Formula & System & Functional & Remark & Energy change on moving the solute from a substitutional site in bulk Cu to the segregation site [eV] \\
\hline
silicon at the Σ5 (210)[001] symmetric tilt grain boundary in fcc copper & most open Cu substitutional site, solute coverage 1/0.86 nm⁻² & r²SCAN & this method missed its lab check & 0.07 \\